Calculated properties

formula  system  method  remark  reaction energy per added molecule (on going from 2.48 to 3.73 per nm², negative if favourable) [eV]
bare monoclinic ZrO2(001)  ordered monolayer of the sulfonic acid C18H38O3S (R-SO3H → RSO3* + H*, R = octadecyl, H* on a surface anion)  r2SCAN+rVV10 on rev-vdW-DF2 geometries  not checked against measurements; the surface may rebuild to a lower form; a small difference, which magnifies errors; at one density or more, includes a rearrangement of the surface  -4.7